DFT results

Crystal & Space group & Case & Theory & Remark & Surface energy [J/m2] & measured \\
\hline
γ-Ni (1 1 1) & - & 8.0-Å-thick slab & DFT (LDA) & doubtful: it includes the strain energy of another functional's geometry & 2.6 & Ni (Fm-3m): mean surface energy 2.28 J/m² (crystal-vapor) \\
HfN (10$\bar{1}$0) & P6$_{3}$/mmc, No. 194 & 5.5-Å-thick slab & DFT-PBE & - & 1.9 & - \\